{"formula": "Na2BiCl6", "sg": "C2/m", "xc": "r²SCAN+rVV10", "calculated single-layer band gap [eV]": 0.40, "calculated monolayer minimum same-spin direct bandgap [eV]": 1.32, "calculated energy gap of an isolated layer including spin–orbit effects [eV]": 0.40}
{"formula": "Tl2SnAs2O6", "sg": "No. 164", "xc": "HSE06", "calculated single-layer band gap [eV]": 4.32}
{"formula": "As2SO6", "sg": "No. 18", "xc": "HSE06", "calculated single-layer band gap [eV]": 5.91}
{"formula": "Au3F8", "sg": "No. 14", "xc": "HSE06", "calculated single-layer band gap [eV]": 2.79}
{"formula": "Ti2VCl6", "sg": "C2/m", "xc": "HSE06", "calculated single-layer band gap [eV]": 2.71}
{"formula": "Li2Mg(SeO3)2", "sg": "P-3", "xc": "HSE06", "calculated single-layer band gap [eV]": 6.02}
{"formula": "Sb2P4O13", "sg": "No. 15", "xc": "r²SCAN+rVV10", "calculated single-layer band gap [eV]": 5.39, "calculated Eg,dir (monolayer) [eV]": 5.41, "calculated energy gap of an isolated layer including spin–orbit effects [eV]": 5.28}
{"formula": "LiBiBr4", "sg": "No. 12", "xc": "HSE06", "calculated single-layer band gap [eV]": 3.31}
{"formula": "C8H7CuO2S", "sg": "No. 7", "xc": "HSE06", "calculated single-layer band gap [eV]": 2.29}
{"formula": "In2Se3", "sg": "No. 12", "xc": "HSE06", "calculated single-layer band gap [eV]": 1.73}
{"formula": "ZrMo2O8", "sg": "No. 163", "xc": "HSE06", "calculated single-layer band gap [eV]": 4.96}
{"formula": "Mn(CO3)2", "sg": "No. 148", "xc": "r²SCAN+U+rVV10", "calculated single-layer band gap [eV]": 2.17, "calculated monolayer minimum same-spin direct bandgap [eV]": 2.20}
{"formula": "C20H12FeN8Pt", "sg": "No. 2", "xc": "HSE06", "calculated single-layer band gap [eV]": 2.59}
{"formula": "Bi3AsS6", "sg": "No. 11", "xc": "HSE06", "calculated single-layer band gap [eV]": 1.70}
{"formula": "InGaSeS", "sg": "P3m1", "xc": "HSE06", "calculated single-layer band gap [eV]": 2.23}
{"formula": "CrPSeS3", "sg": "No. 12", "xc": "HSE06", "calculated single-layer band gap [eV]": 2.44}